With PBEsol+D3(BJ), we obtain for an atomically thin sheet of ordered In₀.₂₅Ga₀.₇₅Se [#10] (2-layer slab) an ionization potential of 5.42 eV. With HSE06, we obtain for V_Cu× (12-fold site) in Ag₂Cu [#164] (36-site supercell, μ_Cu at the Cu-rich limit) (remark: doubtful: it includes the strain energy of another functional's geometry) a formation energy of 0.82 eV. Calculations on a (110) thin film of MgTi₂Mo (thickness ≈ 9 Å, indices referred to the ordered cell, Ag substituted for the outermost Mg) with MGGAC yield a calculated band gap of 0.00 eV. With PBEsol, we obtain for Ta₈Ag [#139] (remark: without LO-TO splitting) a highest zone-center phonon frequency of 179 cm⁻¹.